Calculations on a neutral missing Zr atom (site 1 of 2) in tetragonal zirconium platinum antimonide (Zr3Pt4Sb4) [I-42m, No. 121] (33-atom host supercell, chemical potentials taken from the elemental phases) with rev-vdW-DF2 (remark: doubtful: it includes the strain energy of another functional's geometry) yield a defect formation energy of 4.57 eV.
With DFT-PBEsol, we obtain for the (11-20) rhombohedral CsHSe surface [R3m, No. 160] (slab thickness = 16.8 Å) an electron affinity of 1.72 eV.
Calculations on monoclinic IrPTe [P2_1/c, No. 14] with optPBE-vdW (remark: without LO-TO splitting) yield a top optical phonon of 406 cm⁻¹.
Calculations on the (010) surface plane of monoclinic silver zinc gallium telluride (AgZnGaTe3) [Cm, No. 8] (slab thickness = 10.8 Å) with PBEsol+D3(BJ) yield an electron affinity of 3.93 eV.
Calculations on the (100) orthorhombic V-W-Mo compound V3W2Mo3 surface [Immm, No. 71] (slab thickness = 7.7 Å) with DFT-HSE06 (remark: doubtful: it includes the strain energy of another functional's geometry) yield a surface energy of 3.70 J/m².
With DFT-r2SCAN, we obtain for the (10-10) surface of Mg3Y2Au4 [P-3m1] (12.3 Å film) (remark: doubtful: the cell's symmetry or starting geometry may have kept it from a lower structure) a surface energy of 1.15 J/m².
With DFT-r2SCAN, we obtain for monoclinic Pt2S2SeTe [P2_1/m, No. 11] a theoretical gap between filled and empty levels of 0.105 eV.
Calculations on tetragonal Sn-Pb compound SnPb [I-4m2, No. 119] with DFT-r2SCAN yield a density of states within about 0.4 eV of the Fermi level of 0.512 states/eV per atom and an energy of mixing from Sn and Pb in the I41/amd structure of 27.10 meV/atom.